Within r2SCAN, an O atom (bonded to 1 Ga and 3 Zn; 2.67 Å from the defect) at an O vacancy with one H 2.2 Å away (charge -1; as H on metal; the missing O was bonded to 2 Ga and 2 Zn; the metals nearest to the vacant site are Ga at 1.4 Å, Ga at 1.6 Å, Zn at 2.1 Å, Zn at 2.6 Å and Zn at 2.7 Å) in amorphous GaZnO_x (Ga/Zn = 1/1) (remark: not checked against measurements; a learned potential made the glass; metals trap two of the electrons; without the cell's charged background, about 0.2 eV higher per unit of positive charge; with the core hole its sign may differ) is found to have an initial-state O 1s core-level binding energy shift relative to the O average in the defect-free film of 0.14 eV and a ΔEB(O 1s, initial state) with respect to the same site in the defect-free cell of -0.06 eV.
N on O's site next to a vacancy of O in β-Ga2O3 (space group C2/m) (on the O site with 3 Ga neighbours at a mean 1.91 Å and the O site with 4 Ga neighbours at a mean 2.01 Å, net spin 0 μB at charge +1 and 1 μB at charge 0, in a metastable form at charge +1) was studied in DD-r2SCAN (remark: one charge is never the lowest (negative U); such values missed their lab check), where its vertical optical ionization energy, electron to the conduction band, initial charge state 0 equals 3.30 eV.
Within rev-vdW-DF2, N2O adsorbed on Rh(111) precovered with 1.9 acac per nm² (1.57 nm² cell, acac: acetylacetonate) is found to have a smallest bond length between N of the adsorbate and Rh of the surface of 1.99 Å, a smallest bond length between O of the adsorbate and Rh of the surface of 2.06 Å, an internal N-N bond length of the adsorbate of 1.21 Å and a N-O bond length of the adsorbed species of 1.33 Å.
A defect pair of Zr incorporated on the Y sublattice and Ca incorporated on the Y sublattice in C-type yttrium oxide (charge -1, spin 1/2, on the Y site with 6 O at a mean 2.28 Å and the Y site with 6 O at a mean 2.28 Å, about C1 symmetry, nucleus: Y with 6 O at 2.24 to 2.37 Å, 3.81 Å from the atom with the most spin) was studied in PBEsol on HSE06 geometries (remark: hardly checked against measurements for such a metal; the orbital term is left out, and may be large; the isotropic part lacks core polarization), where its ⁸⁹Y isotropic hyperfine coupling constant equals -14.8 MHz and its A_dip(⁸⁹Y) (A∥ = A_iso + 2A_dip) equals -2.15 MHz.
Within RPBE on rescaled r2SCAN geometries, a free-standing 0.71 nm thick (111) film of Al3Sc (space group Pm-3m) (3 atomic layers, with 3.5 H atoms/nm² adsorbed in an ordered layer on the top face, 300 K, current along [1-21]) (remark: not checked against measurements; for the clean film: very sensitive to the Fermi level) is found to have a ballistic conductance ratio G/G_clean (same crystallographic direction) of 1.22.
Within HSE06, a defect pair of F incorporated on the O sublattice and F incorporated on the O sublattice in theta-alumina (in its lowest form at each charge) (remark: not checked against measurements) is found to have a trap level Et − Ev (0/1-) of 6.18 eV, a pressure derivative of the (0/-1) level position above the valence-band maximum of 18 meV/GPa and a shift per unit pressure of the (0/-1) trap depth measured from the conduction band edge, EC − ET of 27 meV/GPa.
An O vacancy with added S (charge +2; 1.6 Å into the amorphous InGaZnO4 from the interface; nearest its centre are S at 0.0 Å, O at 1.7 Å and Ga at 2.3 Å) in a stack of a-Al2O3-coated a-InGaZnO4 was studied in PBEsol on HSE06 geometries (remark: atoms' shifts narrowly missed their lab check; one small model of the interface), where its initial-state O 1s XPS shift produced by the defect at a single atomic site 1.7 Å from its center equals 2.98 eV, its initial-state Ga 2p XPS shift produced by the defect at a single atomic site 2.3 Å from its center equals 1.15 eV, its initial-state In 3d XPS shift produced by the defect at a single atomic site 2.6 Å from its center equals 0.66 eV, its initial-state O 1s XPS shift produced by the defect at a single atomic site 2.9 Å from its center equals 0.91 eV, its initial-state In 3d XPS shift produced by the defect at a single atomic site 2.9 Å from its center equals 1.13 eV and its initial-state O 1s XPS shift produced by the defect at a single atomic site 3.0 Å from its center equals 0.32 eV.
Within HSE06, Ge adatom on free-standing monolayer 2H-MoTe2 (remark: such sites, shapes and spins missed their lab check) is found to have a dNN(Ge–Te), q = -1 of 2.64 Å, an out-of-plane height of Ge above the monolayer's outer atomic plane in the -1 charge state of 2.48 Å and a QB(Ge) at q = -1 of -0.01 e.
A substrate-free layer, 0.71 nm thick, parallel to the (0001) plane of hexagonal WC (tungsten carbide) (space group P-6m2) (5 atomic layers, both faces W-terminated, with 6.8 O atoms/nm² adsorbed in an ordered layer on the top face) was studied in RPBE on rescaled r2SCAN geometries (remark: not checked against measurements), where its [E(slab + n O) − E(slab) − (n/2) E(O2)]/n without ZPE equals -4.24 eV.
Within transition-state theory on r2SCAN+rVV10, one CO2 molecule in hydrogen-containing amorphous carbon (36 at.% H, cell formula C96H54) (at one cell's bottleneck, in a ring of 23 C atoms, centred 1.52 Å from the nearest atom of the undisturbed glass, closest contact O to H 1.83 Å) (remark: not checked against measurements; the glass is a bond-switching model; for the intact gas, which may also react with the glass; uncertain by an order of magnitude or more; a real film may be far more permeable) is found to have a log10 of that cell's dilute-gas permeability in mol/(m s Pa) at 200 °C of -37.2 and a log10 of that cell's dilute-gas permeability in mol/(m s Pa) at 400 °C of -30.7.
Within r2SCAN on rescaled PBEsol geometries, a substrate-free layer, 1.84 nm thick, parallel to the (110) plane of cubic Co (cobalt) (space group Fm-3m) (15 atomic layers) (remark: not checked against measurements) is found to have an excess energy with respect to bulk at 0 K of 0.197 eV/atom and an excess energy normalized by the nominal surface area at 0 K of 2.71 J m-2.
The reaction Zr* + 4 F* + CF3COOH(g) → ZrF3(CF3COO)(g) + HF(g) at the added Zr atom (originally bonded to 6 F) on β-ZrF4(100) decorated with a single ZrF4 unit (1.54 nm² cell) was studied in r2SCAN+rVV10 (remark: this method missed its lab check on which materials etch), where its ΔE_overall per atom removed equals 2.29 eV.
A Zn atom (bonded to 4 O; 2.72 Å from the defect) at interstitial H (charge -1; as a hydroxyl; nearest metals Zn at 2.4 Å, Zn at 2.4 Å, Zn at 2.4 Å, Zn at 2.6 Å and Zn at 2.7 Å) in amorphous InZnO_x (In/Zn = 1/5) was studied in r2SCAN (remark: not checked against measurements; a learned potential made the glass; metals trap two of the electrons, and in HSE06 such forms are almost never as stable as charge +1; includes a lasting rearrangement of the glass; without the cell's charged background, about 0.2 eV higher per unit of positive charge; with the core hole its sign may differ), where its initial-state Zn 1s core-level binding energy shift relative to the Zn average in the defect-free film equals 0.44 eV and its ΔEB(Zn 1s, initial state) with respect to the same site in the defect-free cell equals 0.39 eV.
An ordered monolayer of the alcohol C8H18O (R-OH → RO* + H*, R = octyl, H* on a surface anion) on bare tetragonal SrTiO3(001), SrO-ended (4.95 molecules per nm², 3 per cell) was studied in BEEF-vdW on rev-vdW-DF2 geometries (remark: this kind of calculation missed its lab check; such changes were mostly too negative), where its work function shift relative to the uncoated surface, from the vacuum potential step in the absence of band bending equals 2.00 eV.
Within r2SCAN, a Si vacancy near the SiO2/4H-SiC(11-20) interface (5.3 Å into the 4H-SiC from interface 1, at a site bonded to 4 C) (remark: one site in one model; the same calculation in HSE06 missed its lab check) is found to have a thermodynamic charge-state transition energy (-1/-2) measured from the valence band top of 4H-SiC of 2.00 eV and a thermodynamic charge-state transition energy (-2/-3) measured from the valence band top of 4H-SiC of 2.39 eV.
Within RPBE on r2SCAN geometries, vacancy-assisted Re migration in tetragonal Ti2N (dititanium nitride) (space group P42/mnm) (on Ti's site, paired with a vacancy of Ti) (remark: not checked against measurements) is found to have an impurity–vacancy binding energy (positive if attractive) of 0.34 eV.